Computed values

Q: What does GFN1-xTB (tight binding) give for B4GaP5 (space group #8) (under biaxial strain of +2.4% in the (001) plane)?
A: The cell volume per atom is 14.3 A^3/atom.

Q: What does PET-OMAD-S (machine-learned potential) give for TiTaW2Mo4 (space group P4/mmm) (+2.25% biaxial strain in the (001) plane)?
A: The cell volume per atom is 16.0 A^3/atom.

Task: estimate the DFT (PBE) result for AlCHfTa (space group #186).
Answer: theoretical electronic band gap 0.00 eV

Task: estimate the PBE0@PBE result for rh-indium oxide (under biaxial strain of +1% in the (0001) plane).
Answer: theoretical minimum direct band gap 3.045 eV
In experiments on unstrained In2O3 (cubic, Ia-3), the band gap is 2.8 eV.

Task: estimate the PET-MAD-S 1.6 (machine-learned potential) result for AgInCl2 (space group R-3m).
Answer: ΔHf -0.76 eV/atom

Q: What does LAK give for As4CMoW4 (space group #156)?
A: The DOS near EF (about ±0.2 eV) is 0.361 states/eV per atom.

Q: What does rSCAN give for SiSn (space group F-43m) (+1% uniaxial strain along [111])?
A: The harmonic average of the effective mass of holes over crystal directions is 0.102 m_e, the E_strain is 1.039 meV per atom and the longitudinal stress in uniaxial tension (+) or compression (−) is 1.212 GPa.

Task: estimate the DFT (PBE) result for NbVZn6 (space group #123).
Answer: cell volume per atom 14.6 A^3/atom

Task: estimate the DFT (PBEsol) result for Br3Cs2I3Zr (space group #160) (under biaxial strain of +1% in the (0001) plane).
Answer: cell volume per atom 39.9 A^3/atom

Q: What does DFT (PBE) give for AlGa5N5P (space group #8)?
A: The unit-cell edge length a is 12.27 Å, the cell length b is 3.317 Å, the c lattice constant is 7.923 Å, the density is 5.108 g/cm^3, the average distance from each atom to its closest neighbor is 1.989 Å and the β (conventional cell) is 106.1 °.

Task: estimate the GFN1-xTB (tight binding) result for ordered Si0.5Ge0.5 (space group #194).
Answer: cell volume per atom 18.6 A^3/atom

Task: estimate the HSE06@PBE result for ordered Ge0.5Sn2.5N4 (space group #6).
Answer: theoretical electronic band gap 1.43 eV

Task: estimate the r2SCAN meta-GGA result for Co3PdSi8 (space group #12).
Answer: cell volume per atom 13.2 A^3/atom

Task: estimate the PET-OMat-S+D3(BJ) (machine-learned potential) result for Ga3O6Sc (space group #8) (under biaxial strain of +1% in the (001) plane).
Answer: E_strain 2.184 meV per atom and average in-plane stress (tensile positive) 3.054 GPa

Q: What does DFT (PBE) give for PdCu5Sn2 (space group Pmm2)?
A: The cell volume per atom is 14.9 A^3/atom.

Q: What does PBE+D4 give for B3Hg4O10Sb (space group #8) (remark: doubtful: it includes the strain energy of another functional's geometry)?
A: The ΔHf is -1.28 eV/atom.